| formula | symmetry | functional | remark | highest zone-center phonon [cm-1] |
|---|---|---|---|---|
| C12H32N2Se9 | C2, #5 | HSE06+D3(BJ) | without LO-TO splitting | 3390 |